First-principles data

compound & symmetry & theory & ρ [g/cm3] & ⟨d$_{NN}$⟩ [Å] & a-axis length [Å] & closest interatomic contact involving zinc [Å] & measured \\
\hline
ZnO2 & Fm-3m & r²SCAN & 5.532 & 2.117 & 4.890 & 2.117 & ZnO2 (Pa-3): density 5.5 g/cm³ \\